crystal	space group	method	mean atomic volume [A^3/atom]
CuInSnSe4	I-4	r2SCAN+rVV10	26.1